Ca2IrPd3Ge4 [P-4m2] by r2SCAN → σ_abs/V for a small spherical nanoparticle in water at λ = 400–700 nm 28 μm²/μm³, σ_abs/V for a small spherical nanoparticle in water at λ = 700–1350 nm 4.8 μm²/μm³
Pd4Zn5Al [C2/m, #12] by r2SCAN → σ_abs/V for a small spherical nanoparticle in water at λ = 400–700 nm 34 μm²/μm³, σ_abs/V for a small spherical nanoparticle in water at λ = 700–1350 nm 1.4 μm²/μm³
Hf4Co3Ru [I4/mmm, #139] by r2SCAN → σ_abs/V for a small spherical nanoparticle in water at λ = 400–700 nm 9.8 μm²/μm³, σ_abs/V for a small spherical nanoparticle in water at λ = 700–1350 nm 7.3 μm²/μm³
AgSnSeS [P4mm] by r2SCAN+rVV10 → σ_abs/V for a small spherical nanoparticle in water at λ = 400–700 nm 13 μm²/μm³, σ_abs/V for a small spherical nanoparticle in water at λ = 700–1350 nm 12 μm²/μm³
La2AgSi2 [P4/mbm, #127] by r2SCAN → σ_abs/V for a small spherical nanoparticle in water at λ = 400–700 nm 14 μm²/μm³, σ_abs/V for a small spherical nanoparticle in water at λ = 700–1350 nm 6.3 μm²/μm³
Pd8Zn2Si [Immm, #71] by r2SCAN → σ_abs/V for a small spherical nanoparticle in water at λ = 400–700 nm 18 μm²/μm³, σ_abs/V for a small spherical nanoparticle in water at λ = 700–1350 nm 4.4 μm²/μm³
SrCuSn3 [I4mm, #107] by r2SCAN → σ_abs/V for a small spherical nanoparticle in water at λ = 400–700 nm 12 μm²/μm³, σ_abs/V for a small spherical nanoparticle in water at λ = 700–1350 nm 4.0 μm²/μm³
La4Pb3 [I-43d, #220] by r2SCAN → σ_abs/V for a small spherical nanoparticle in water at λ = 400–700 nm 15 μm²/μm³, σ_abs/V for a small spherical nanoparticle in water at λ = 700–1350 nm 5.6 μm²/μm³
Hf3TaRu2 [P4/mmm] by r2SCAN → σ_abs/V for a small spherical nanoparticle in water at λ = 400–700 nm 14 μm²/μm³, σ_abs/V for a small spherical nanoparticle in water at λ = 700–1350 nm 4.2 μm²/μm³
Sc2Co2Si2C [C2/m] by r2SCAN → σ_abs/V for a small spherical nanoparticle in water at λ = 400–700 nm 15 μm²/μm³, σ_abs/V for a small spherical nanoparticle in water at λ = 700–1350 nm 6.6 μm²/μm³
CaSc2Pd9 [P4/mmm, #123] by r2SCAN → σ_abs/V for a small spherical nanoparticle in water at λ = 400–700 nm 12 μm²/μm³, σ_abs/V for a small spherical nanoparticle in water at λ = 700–1350 nm 6.3 μm²/μm³
TaNbGaC [P-3m1, #164] by r2SCAN → σ_abs/V for a small spherical nanoparticle in water at λ = 400–700 nm 11 μm²/μm³, σ_abs/V for a small spherical nanoparticle in water at λ = 700–1350 nm 5.8 μm²/μm³
Ti3CrCo2 [Cmmm, #65] by r2SCAN → σ_abs/V for a small spherical nanoparticle in water at λ = 400–700 nm 9.7 μm²/μm³, σ_abs/V for a small spherical nanoparticle in water at λ = 700–1350 nm 5.0 μm²/μm³
Ti2Zn3In3 [Pmmm, #47] by r2SCAN → σ_abs/V for a small spherical nanoparticle in water at λ = 400–700 nm 11 μm²/μm³, σ_abs/V for a small spherical nanoparticle in water at λ = 700–1350 nm 4.8 μm²/μm³
YMgAg6 [C2/m, #12] by r2SCAN → σ_abs/V for a small spherical nanoparticle in water at λ = 400–700 nm 23 μm²/μm³, σ_abs/V for a small spherical nanoparticle in water at λ = 700–1350 nm 4.0 μm²/μm³
Ag5Zn [R32, #155] by r2SCAN → σ_abs/V for a small spherical nanoparticle in water at λ = 400–700 nm 21 μm²/μm³, σ_abs/V for a small spherical nanoparticle in water at λ = 700–1350 nm 1.4 μm²/μm³
Nb2Cr3Mn [R-3m, #166] by r2SCAN → σ_abs/V for a small spherical nanoparticle in water at λ = 400–700 nm 8.8 μm²/μm³, σ_abs/V for a small spherical nanoparticle in water at λ = 700–1350 nm 3.1 μm²/μm³
Ba3Mg2Zn4 [C2/m, #12] by r2SCAN → σ_abs/V for a small spherical nanoparticle in water at λ = 400–700 nm 34 μm²/μm³, σ_abs/V for a small spherical nanoparticle in water at λ = 700–1350 nm 4.8 μm²/μm³
PaAs [Fm-3m, #225] by r2SCAN → σ_abs/V for a small spherical nanoparticle in water at λ = 400–700 nm 8.7 μm²/μm³, σ_abs/V for a small spherical nanoparticle in water at λ = 700–1350 nm 11 μm²/μm³
CrFeAl [I4mm] by r2SCAN → σ_abs/V for a small spherical nanoparticle in water at λ = 400–700 nm 12 μm²/μm³, σ_abs/V for a small spherical nanoparticle in water at λ = 700–1350 nm 4.3 μm²/μm³
Y6Ge3Se2S [C2/m, #12] by r2SCAN → σ_abs/V for a small spherical nanoparticle in water at λ = 400–700 nm 15 μm²/μm³, σ_abs/V for a small spherical nanoparticle in water at λ = 700–1350 nm 6.5 μm²/μm³
La4NS3 [Cmmm, #65] by r2SCAN → σ_abs/V for a small spherical nanoparticle in water at λ = 400–700 nm 24 μm²/μm³, σ_abs/V for a small spherical nanoparticle in water at λ = 700–1350 nm 19 μm²/μm³
La5Ru2Ge [I4/mcm, #140] by r2SCAN → σ_abs/V for a small spherical nanoparticle in water at λ = 400–700 nm 12 μm²/μm³, σ_abs/V for a small spherical nanoparticle in water at λ = 700–1350 nm 3.8 μm²/μm³
Sr4SnBi [P4/mmm, #123] by r2SCAN → σ_abs/V for a small spherical nanoparticle in water at λ = 400–700 nm 9.7 μm²/μm³, σ_abs/V for a small spherical nanoparticle in water at λ = 700–1350 nm 2.3 μm²/μm³
Ta8Pt [Fmmm] by r2SCAN → σ_abs/V for a small spherical nanoparticle in water at λ = 400–700 nm 14 μm²/μm³, σ_abs/V for a small spherical nanoparticle in water at λ = 700–1350 nm 3.6 μm²/μm³
Pd2Cu2As [C2/c, #15] by r2SCAN → σ_abs/V for a small spherical nanoparticle in water at λ = 400–700 nm 19 μm²/μm³, σ_abs/V for a small spherical nanoparticle in water at λ = 700–1350 nm 5.3 μm²/μm³
NpSi [Pnma, #62] by r2SCAN → σ_abs/V for a small spherical nanoparticle in water at λ = 400–700 nm 12 μm²/μm³, σ_abs/V for a small spherical nanoparticle in water at λ = 700–1350 nm 5.5 μm²/μm³
BaPa4O10 [I4/mmm, #139] by r2SCAN → σ_abs/V for a small spherical nanoparticle in water at λ = 400–700 nm 1.3 μm²/μm³, σ_abs/V for a small spherical nanoparticle in water at λ = 700–1350 nm 12 μm²/μm³
Sc2GeTe [P63/mmc, #194] by r2SCAN → σ_abs/V for a small spherical nanoparticle in water at λ = 400–700 nm 13 μm²/μm³, σ_abs/V for a small spherical nanoparticle in water at λ = 700–1350 nm 5.0 μm²/μm³
La2Au17 [R-3m] by r2SCAN → σ_abs/V for a small spherical nanoparticle in water at λ = 400–700 nm 23 μm²/μm³, σ_abs/V for a small spherical nanoparticle in water at λ = 700–1350 nm 4.1 μm²/μm³
ZrCuAu2Zn2 [P-3m1, #164] by r2SCAN → σ_abs/V for a small spherical nanoparticle in water at λ = 400–700 nm 19 μm²/μm³, σ_abs/V for a small spherical nanoparticle in water at λ = 700–1350 nm 5.2 μm²/μm³
SrPd4Sn4 [I4/m, #87] by r2SCAN → σ_abs/V for a small spherical nanoparticle in water at λ = 400–700 nm 16 μm²/μm³, σ_abs/V for a small spherical nanoparticle in water at λ = 700–1350 nm 3.0 μm²/μm³